Ag3 Cu2 (C2/m, monoclinic) / r2SCAN / states at the Fermi level per eV per atom of its element (Cu 3d): 0.093 / states at the Fermi level per eV per atom of its element (Ag 4d): 0.042
Ba3 In2 Rh3 (Pnma, orthorhombic) / r2SCAN / states at the Fermi level per eV per atom of its element (Ba 5d): 0.46 / states at the Fermi level per eV per atom of its element (Rh 4d): 0.53 / states at the Fermi level per eV per atom of its element (In 5s): 0.067 / states at the Fermi level per eV per atom of its element (In 5p): 0.74
Al1 Rh4 Sc2 Zn1 (P4/mmm, tetragonal) / r2SCAN / states at the Fermi level per eV per atom of its element (Sc 3d): 0.32 / states at the Fermi level per eV per atom of its element (Rh 4d): 0.25 / states at the Fermi level per eV per atom of its element (Zn 3d): 0.007 / states at the Fermi level per eV per atom of its element (Al 3p): 0.32
Sc2Pd2Al3 (C2/m) / r2SCAN / states at the Fermi level per eV per atom of its element (Sc 3d): 1.04 / states at the Fermi level per eV per atom of its element (Pd 4d): 0.18 / states at the Fermi level per eV per atom of its element (Al 3p): 0.41
ScMnGe (P-62m) / r2SCAN / states at the Fermi level per eV per atom of its element (Sc 3d): 0.82 / states at the Fermi level per eV per atom of its element (Mn 3d): 0.73 / states at the Fermi level per eV per atom of its element (Ge 4s): 0.009 / states at the Fermi level per eV per atom of its element (Ge 4p): 0.11
C1 La8 Ni2 (C2/m, monoclinic) / r2SCAN / states at the Fermi level per eV per atom of its element (La 5d): 0.97 / states at the Fermi level per eV per atom of its element (La 4f): 0.097 / states at the Fermi level per eV per atom of its element (Ni 3d): 0.27 / states at the Fermi level per eV per atom of its element (C 2p): 0.22
La2Sn3Bi3 (Pmmm) / r2SCAN+rVV10 / states at the Fermi level per eV per atom of its element (La 5d): 0.55 / states at the Fermi level per eV per atom of its element (La 4f): 0.24 / states at the Fermi level per eV per atom of its element (Sn 5s): 0.097 / states at the Fermi level per eV per atom of its element (Sn 5p): 0.62 / states at the Fermi level per eV per atom of its element (Bi 6s): 0.053 / states at the Fermi level per eV per atom of its element (Bi 6p): 0.51
Al8 Fe1 Ir2 (Immm, orthorhombic) / r2SCAN / states at the Fermi level per eV per atom of its element (Fe 3d): 0.39 / states at the Fermi level per eV per atom of its element (Ir 5d): 0.14 / states at the Fermi level per eV per atom of its element (Al 3p): 0.11
Sr2Pd6InSi (C2/m) / r2SCAN / states at the Fermi level per eV per atom of its element (Sr 4d): 0.18 / states at the Fermi level per eV per atom of its element (Pd 4d): 0.16 / states at the Fermi level per eV per atom of its element (In 5s): 0.038 / states at the Fermi level per eV per atom of its element (In 5p): 0.44 / states at the Fermi level per eV per atom of its element (Si 3p): 0.46
Ca3 Ge1 Pt8 (R3m, rhombohedral) / r2SCAN / states at the Fermi level per eV per atom of its element (Ca 3d): 0.23 / states at the Fermi level per eV per atom of its element (Pt 5d): 0.49 / states at the Fermi level per eV per atom of its element (Ge 4s): 0.024 / states at the Fermi level per eV per atom of its element (Ge 4p): 0.90
Sr2Mg12Ga7 (P-3) / r2SCAN / states at the Fermi level per eV per atom of its element (Sr 4d): 0.50 / states at the Fermi level per eV per atom of its element (Ga 4s): 0.039 / states at the Fermi level per eV per atom of its element (Ga 4p): 1.04
Ba3 Cu2 Zn1 (P4/mmm, tetragonal) / r2SCAN / states at the Fermi level per eV per atom of its element (Ba 5d): 1.22 / states at the Fermi level per eV per atom of its element (Cu 3d): 0.077 / states at the Fermi level per eV per atom of its element (Zn 3d): 0.007